| compound | space group | theory | remark | E_form [eV per atom] | experimental value |
|---|---|---|---|---|---|
| VNbO₄ | Pmma | DFT (LDA) | doubtful: it includes the strain energy of another functional's geometry | -2.69 | - |
| tungsten triselenide | P4/nmm | DFT (LDA) | doubtful: it includes the strain energy of another functional's geometry | 0.27 | - |
| NdPdCoGe₂ | P4/nmm | DFT-PBE | - | -0.66 | - |
| Ga3PAsSb | P3m1 | DFT-PBE | - | -0.25 | - |
| ScBiO3 | R32 | DFT-PBE | doubtful: it includes the strain energy of another functional's geometry | -2.29 | - |
| TmV₆GaGe₅ | P6̄m2 | DFT-PBE | - | -0.41 | - |
| Ni2Au3Al3 | P4mm | DFT-PBE | doubtful: it includes the strain energy of another functional's geometry | -0.31 | - |
| TiSi₂C₂Sn | Imm2 | MACE-MPA-0 (machine-learned potential) | - | 0.14 | - |
| Bi₈Se₃S | P3m1 | MACE-MPA-0 (machine-learned potential) | doubtful: it includes the strain energy of another functional's geometry | -0.17 | - |
| Sr₂ScNbO₆ | P4/mmm | SevenNet-l3i5 (machine-learned potential) | - | -3.02 | - |
| half-Heusler lithium zinc arsenide | F4̄3m | DFT-PBEsol | - | -0.50 | - |
| CaVSi | P4/nmm | MACE-MPA-0 (machine-learned potential) | - | -0.34 | - |
| tetragonal calcium titanium oxide perovskite | - | SevenNet-l3i5 (machine-learned potential) | - | -3.13 | CaTiO3 (Pnma): formation enthalpy = -1660.6 kJ/mol (298 K) |
| L12 PdCu₃ | Pm3̄m | rSCAN | doubtful: it includes the strain energy of another functional's geometry | -0.11 | - |
| Al4Ta3C6 | R-3m | PBE+rVV10L | doubtful: it includes the strain energy of another functional's geometry | -0.32 | - |
| Ag₃Pd₃Sb₂ | I4̄m2 | revTPSS | doubtful: it includes the strain energy of another functional's geometry | -0.23 | - |